First-principles data

| compound | symmetry | system | theory | remark | surface energy [J/m^2] | measured |
|---|---|---|---|---|---|---|
| Pb3CdSnTe5 | Cm | (010) surface, 4.5 Å film | HISS | doubtful: it includes the strain energy of another functional's geometry | 0.1 | - |
| YScInN3(010) | Pmmn | 11.8 Å thick film | HISS | doubtful: it includes the strain energy of another functional's geometry | 1.1 | - |
| Ca4Au5In(110) | P4/mmm | 5.0 Å thick film | HSE | doubtful: it includes the strain energy of another functional's geometry | 0.5 | - |
| SrPtAgGa2(100) | P4/nmm | 6.6 Å thick film | HSE12s | doubtful: it includes the strain energy of another functional's geometry | 0.9 | - |
| Mn5Ir(10-10) | P-62m | 11.3 Å thick film | DFT-LDA | doubtful: it includes the strain energy of another functional's geometry | 4.0 | - |
| Ga2Te5(101) | I4/m | 10.3 Å thick film | GGA-PBEsol | - | 0.3 | - |
| CdO(0001) | P63/mmc | 4.7 Å thick film | WC | doubtful: it includes the strain energy of another functional's geometry | 0.5 | CdO (Fm-3m): mean surface energy 0.5 J/m² (rough surface enthalpy from heat of dissolution of powder, heat of solution calorimetry) |
| Y2Ir3Ga(10-10) | P63/mmc | 9.5 Å thick film | HSE | doubtful: it includes the strain energy of another functional's geometry | 2.0 | - |
| La2Ir2Ni(100) | Immm | 8.5 Å thick film | r²SCAN | - | 1.3 | - |
| CaY2Ag6(10-10) | P6/mmm | 21.0 Å thick film | r2SCAN+SOC | doubtful: it includes the strain energy of another functional's geometry | 1.1 | - |
| Nb6CN2(10-10) | P-31m | 18.4 Å thick film | r2SCAN+SOC | doubtful: it includes the strain energy of another functional's geometry | 2.8 | - |
| ZrTe2(100) | C2/m | 9.5 Å thick film | optB88-vdW | doubtful: it includes the strain energy of another functional's geometry | 0.5 | - |
| LaAu3As2(100) | P-1 | 8.4 Å thick film | PET-OMAD-S (machine-learned potential) | - | 0.6 | - |
| CaLaZnIn | F-43m | (110) surface, 10.7 Å film | HISS | doubtful: it includes the strain energy of another functional's geometry | 0.8 | - |
| YNi2Ge | P63/mmc | (10-10) surface, 7.0 Å film | MACE-MPA-0 (machine-learned potential) | - | 1.7 | - |
| CrAs2(010) | Cmc21 | 11.3 Å thick film | HISS | doubtful: it includes the strain energy of another functional's geometry | 1.0 | - |